Simulation summary

crystal	symmetry	theory	remark	result
InRh2Y4Ge4	C2/m	DFT-r2SCAN	-	unscreened free-electron (Drude) plasma energy 2.43 eV; unscreened plasma energy (minimum over polarisation directions) 1.99 eV; lowest plasmon excitation energy 15.06 eV; fraction of incident sunlight absorbed by an opaque specimen 49 %; visible light transmittance of a 10 nm film 24 %; energy width ΔE of the hyperbolic window 0.00 eV
Ga2AgBaSi	Imm2	DFT-r2SCAN	-	ΔHf -0.4 eV/atom
La2NiGa7	I41md	DFT-r2SCAN	-	calculated electronic band gap 0.0 eV
B4 MgSe	-	r2SCAN+rVV10	-	electron DOS mass mde 0.22 mₑ; conduction band effective density of states Nc at 300 K 2.5e+18 per cm³; energy of the next conduction band above the lowest one 1.19 eV; effective mass of a hole (m*h) 1.3 mₑ; hole density-of-states effective mass 1.8 mₑ; Nv at 300 K 6e+19 per cm³
FeCu3S8	R-3	DFT-r2SCAN	-	elastic constant C11 180 GPa; elastic constant C12 64.3 GPa; elastic constant C13 62.3 GPa; elastic constant C33 178 GPa; elastic constant C44 55.6 GPa; elastic constant C14 -2.3 GPa
BaZnGaGe2	I-4m2	DFT-r2SCAN	metallic, and in good metals electrons carry most of the heat	B/G 1.76; longitudinal sound velocity vL 3.96 km/s; shear-wave speed cs 2.25 km/s; Debye sound velocity vD 2.50 km/s; Debye temperature 264 K; lower limit of lattice thermal conductivity 0.59 W/mK
W5V5Si6	Cm	DFT-r2SCAN	-	PDOS(EF) of vanadium 3d orbitals per eV per atom of V 1.14; PDOS(EF) of tungsten 5d orbitals per eV per atom of W 0.64; PDOS(EF) of silicon 3p orbitals per eV per atom of Si 0.093
KCeAuTe3	P21/m	r2SCAN+rVV10	-	magnetization M 0.0 Bohr magnetons per atom
Pd4TaMg	C2/m	DFT-r2SCAN	-	magnitude of the Ta quadrupole coupling constant 240 MHz; highest Ta NQR frequency 51.4 MHz
ZrCuKS3	Cmcm	DFT-r2SCAN	-	magnitude of the Cu quadrupole coupling constant 3.75 MHz; highest Cu NQR frequency 1.89 MHz; electric field gradient Vzz at Zr 2.64 ×10²¹ V/m²; asymmetry parameter η of the Zr EFG tensor 0.11; magnitude of the Zr quadrupole coupling constant 11.3 MHz; highest Zr NQR frequency 3.37 MHz
InCeTe2	R-3m	r2SCAN+rVV10	-	shortest Ce–Te bond length 3.20 angstrom; shortest In–Te bond length 3.41 angstrom
CaGeN2	Pna2_1	DFT-r2SCAN	-	shortest Ge–N bond length 1.86 angstrom; shortest Ca–N bond length 2.36 angstrom
C8H7N3O	P2_1/c	r2SCAN+rVV10 shifted to the HSE06 gap	-	n (E ∥ b, λ = 589 nm) 1.59; index of refraction at 5° to the a-axis for a wavelength of 589 nm 1.87; refractive index n for 589 nm light polarised almost normal to the a–b plane 2.12
Pb3LiK3O8	R-3m	DFT-r2SCAN	-	effective mass of electrons in the (001) plane 0.36 mₑ; electron effective mass me* along the c direction 0.56 mₑ
Hg3RbCl7	C2/m	r2SCAN+rVV10	-	electric field gradient Vzz at Rb -6.19 ×10²¹ V/m²; asymmetry parameter η of the Rb EFG tensor 0.06; magnitude of the Rb quadrupole coupling constant 20.0 MHz; highest Rb NQR frequency 9.99 MHz
NpBe2KBr8	R-3	r2SCAN+rVV10	-	ΔHf -1.5 eV/atom
Pd5La	P6/mmm	DFT-r2SCAN	-	dNN(Pd–Pd) 2.67 angstrom; shortest La–Pd bond length 3.08 angstrom
TlCuMn2Cl8	P-3	r2SCAN+U+rVV10	-	volume magnetization μ0M 0.33 T
Ru4Fe2La3	P-1	DFT-r2SCAN	-	N(EF) 0.86 per eV per atom
SnHgK2O4	C2	DFT-r2SCAN	-	m* of holes at 5° from the a-axis 1.8 mₑ; mh* along b 2.5 mₑ; hole effective mass mh* at 5° from the (001) normal 6.1 mₑ
AuZr2HfN	P4/mmm	DFT-r2SCAN	-	imaginary part of the interband dielectric function at 3 eV 15; imaginary part of the interband dielectric function at 5 eV 6.1
V2Te	P4/nmm	r2SCAN+rVV10	-	N(EF) 0.55 per eV per atom
Ir6RhNi	P4/mmm	DFT-r2SCAN	-	ΔHf 0.0 eV/atom
Ba2AuGa7	P4mm	DFT-r2SCAN	-	elastic constant C11 92.2 GPa; elastic constant C12 34.3 GPa; elastic constant C13 43.2 GPa; elastic constant C33 93.9 GPa; elastic constant C44 36.4 GPa; elastic constant C66 33.9 GPa